Computed values

Crystal; Space group; System; Theory; Remark; Result
Rh; Fm-3m; randomly placed Sn atoms on Rh sites, 12.0 per 100 lattice sites; r²SCAN on PBEsol geometries; -; N(EF) 1.1 states/(eV atom)
h-BN; P63/mmc; B on N's site next to C on N's site, at the measured lattice, charge +1, atom: N with 3 B at 1.45 to 1.49 Å, 2.8 Å from the defect; r²SCAN ΔSCF; such values missed their lab check; "N 1s binding energy shift with respect to the pristine bulk 1.24 eV; initial-state term of ΔEB(N 1s) (defective minus perfect crystal) 1.50 eV; core-hole screening component of the nitrogen 1s XPS chemical shift vs. the defect-free crystal -0.26 eV"
amorphous indium zinc oxide with an atomic In:Zn ratio of 1:3; -; "O atom (bonded to 1 In and 3 Zn; 2.86 Å from the defect) at an O vacancy with one H 3.2 Å away (charge -1; as H on metal; the missing O was bonded to 4 Zn; the metals nearest to the vacant site are Zn at 1.5 Å, Zn at 1.6 Å, Zn at 2.0 Å, Zn at 2.7 Å and Zn at 3.2 Å)"; r2SCAN; "such values missed their lab check; a learned potential made the glass; it may ionize in a larger cell; metals trap two of the electrons, and in HSE06 such forms are almost never as stable as charge +1"; "¹⁷O quadrupolar coupling constant C_Q 1.47 MHz; ηQ 0.37"
Bi-doped ZnO (P63mc, 1.39% of Zn sites substituted, 5.9×10²⁰ cm⁻³); -; periodic dopants in charge state q = 0, undoped lattice parameters from r2SCAN, w/o SOC; LAK on r²SCAN geometries; not checked against measurements; electron–dopant scattering potential (rms matrix element × cell volume) for states 0.40 Å⁻¹ apart and 0.54 eV from the band edge 160 eV Å³
Zn2SnO4 (P4122) with W on 6.25% of the Zn sites (1.5×10²¹ cm⁻³); -; periodic array of neutral dopants, site beside 6 O, at the undoped r2SCAN lattice, site symmetry 2, no spin-orbit coupling; LAK on r²SCAN geometries; not checked against measurements; "doping-induced shift of the lowest level of the split valence band edge (majority spin) -0.443 eV; majority-spin VB edge spectral weight in the lowest split component 11 %; doping-induced valence-band-edge shift ΔEv for the second-lowest split component (majority spin) -0.084 eV; majority-spin spectral weight of the second-lowest level of the split valence band edge 43 %; majority-spin doping shift of the third-lowest VBM split level 0.011 eV; spectral weight of the third-lowest level into which the valence band edge splits, majority spin 29 %"
α-quartz GeO2; P3121; Al on Ge's site next to P on Ge's site, in its lowest form at each charge; r2SCAN; "its two charges lie on unlike sites or axes; not checked against measurements"; "transition level ε(+/0) measured from the VBM 0.23 eV; pressure coefficient of ε(+1/0) − EV 10 meV/GPa; pressure coefficient of EC − ε(+1/0) 32 meV/GPa"
R3m-phase InGaZnO4 doped on the Zn site at Sn/(Sn + Zn) = 25 at.% (3.1×10²¹ Sn atoms/cm³); -; non-SOC calculation, crystal with distinct Ga and Zn layers, ordered array of charge-neutral dopants, local symmetry Cs, undoped lattice constants from r2SCAN; TASK on r²SCAN geometries; "not checked against measurements; the host is distorted throughout the cell; another form is close in energy, and other methods may prefer it"; "ΔE_VBM (doped minus undoped, host cores aligned) -0.309 eV; spectral weight retained by the valence band edge 56 %; Sn share of the VB edge 0.7 %"
clean AlN(10-10); -; "C atom (in CH3; bonded to 3 H, and to Al of the surface) of reacted SiMe3(NMe2) (split into C4H12NSi (on Al and N) and CH3 (on Al)), adsorbed at a surface density of 1.08 × 10¹⁴ per cm²"; r²SCAN ΔSCF on r²SCAN+rVV10 geometries; "not checked against measurements; other products may be lower"; initial-state contribution to the C 1s core-level shift relative to C bonded to 3 H and Si in gas-phase SiMe3(NMe2) -0.20 eV
diamond cubic Si; -; Al_Si-Pt_Si associate, total magnetic moment 1 μB for q = 0 and 0 μB for q = -1; HSE06; the spin is unsure; "transition level ε(0/-) measured from the VBM 0.63 eV; transition level ε(0/-) measured down from the CBM 0.51 eV"
subsurface S_i below the stepped Ru(10-15) surface; -; 1.0 × 10¹⁴ S atoms/cm², most stable position down to a depth of 2.15 Å; rev-vdW-DF2; "a host atom moved far off its site; metastable, as a structure with a displaced host atom lies lower"; "S vibrational frequency (lowest of three modes, frozen lattice) 252 cm-1; second lowest of the three S normal-mode frequencies in a rigid host 296 cm-1; frequency ν of the stiffest of the three localized S modes with the host held fixed 453 cm-1"
palladium silicide PdSi; Pnma, #62; unsupported nanowire of diameter 0.61 nm with its axis along [001], made, Pd6Si6 per period, 12 atoms in total; PBEsol on rescaled r²SCAN geometries; this method missed its lab check on elements' work functions; WF 4.84 eV
antiferrodistortive TiSrO3; -; Pd_Ti, charge -1, spin 1/2, about C1 symmetry, nucleus: Ti with 6 O at 1.80 to 2.06 Å, 3.91 Å from the atom with the most spin; r²SCAN on HSE06 geometries; some of the distortion may be the host's own; net spin within the atom's Voronoi cell 0.036 electrons
initially clean InP(110) after adsorption of 10.9 Cl atoms per nm²; -; removal of one surface atom as InCl(g), 1.47 nm² supercell; r²SCAN+rVV10; "not checked against measurements; a rebuilt layer, which a real surface needn't reach; an upper bound"; ΔE_rem (minimum over sites found, any ligands supplied by the surface) 2.10 eV
AlCl3(ads) on Al3Ti(110) (Al-term., 3.6 N(CH3)2/nm² preadsorbed); -; supercell area of 1.4 nm²; rev-vdW-DF2; -; "Bader charge on the adsorbate (net) -1.36 e; adsorption-induced work function shift Δφ 0.63 eV; upper end of the adsorbate's harmonic vibrational spectrum 415 cm-1"
amorphous indium zinc oxide with an atomic In:Zn ratio of 1:2; -; "O atom (neighbours Zn at 1.91 Å (which has 4 O), Zn at 1.98 Å (5 O), In at 2.06 Å (3 O); 1.89 Å from the defect) at an O vacancy with one H 4.2 Å away (charge -1; as H on metal; the missing O was bonded to 2 In and 2 Zn; the metals nearest to the vacant site are In at 1.6 Å, Zn at 2.0 Å, Zn at 2.5 Å, In at 3.1 Å and Zn at 3.3 Å)"; r2SCAN; "not checked against measurements; a learned potential made the glass; it may ionize in a larger cell; metals trap two of the electrons, and in HSE06 such forms are almost never as stable as charge +1; without the cell's charged background, about 0.2 eV higher per unit of positive charge; with the core hole its sign may differ"; "initial-state contribution to the O 1s binding energy shift from the average over O atoms in the defect-free film -0.87 eV; initial-state O 1s core-level binding energy shift relative to the same atom in the defect-free structure -0.71 eV"
the gas-phase ligand exchange B(CH2CH3)(CH3)2 + Zn(C2H5)2 → B(CH2CH3)2(CH3) + Zn(C2H5)(CH3); -; -; PBE0-D3(BJ)//ωB97X-D3(BJ); not checked against measurements; singlet TS enthalpy at 298 K with respect to the isolated reactants (step 1 of 2) 9.6 kJ mol⁻¹